DFT results

MgHg3STe3 (Amm2, No. 38) by PET-OMat-S (machine-learned potential) -> compression modulus 36 GPa
Ga2SSe2 (C2/m) by r2SCAN -> average Ga-site bond length (6 nearest neighbors) 2.605 angstrom
TiZrS2Se2 (C2/m) by r2SCAN+D3(BJ) (remark: doubtful: the gap is so narrow that the bands may be crossed or inverted) -> calculated smallest valence-to-conduction band gap at the same k-point 0.098 eV
NiAg2CuSn2 (Immm, No. 71) by PBEsol -> average volume per atom 17 Å³ per atom
HfSn2TiS8 (C2/m, No. 12) by r2SCAN (remark: doubtful) -> harmonic average of the effective mass of holes over crystal directions 0.405 m0
C6H2Br2N2O (P212121), at 2 GPa by r2SCAN+D3(BJ) -> average electron effective mass 3.35 m0
MoRu4Al3 (P4/mmm, No. 123) by PBEsol (remark: without LO-TO splitting) -> top zone-centre optical mode 374 1/cm
NaZnP (P-6m2, No. 187) by HSE06 -> calculated smallest valence-to-conduction band gap at the same k-point 1.582 eV, G_VRH 20.72 GPa, isotropic Young's modulus in the Voigt–Reuss–Hill (VRH) scheme 53.65 GPa, single-crystal elastic constant C11 143.8 GPa, single-crystal elastic constant C12 53.38 GPa, single-crystal elastic constant C13 3.45 GPa
YAu2Cu3O6 (C2/m) by r2SCAN -> average Au-site bond length (6 nearest neighbors) 2.297 angstrom
MgRuCuZn (Pmmm, No. 47), +3.6% biaxial strain parallel to (001), zero out-of-plane strain by r2SCAN -> calculated E_gap 0.0 eV
K3CeAs2S8 (P2_1/c, No. 14), at the lattice parameters of K3CeP2S8 by HSEsol -> calculated E_gap 2.4 eV
ordered Hf0.5Zr0.5Se2 (P2/m, No. 10) by vdW-DF-C09 (remark: doubtful: it includes the strain energy of another functional's geometry) -> formation energy per atom -1.4 eV atom⁻¹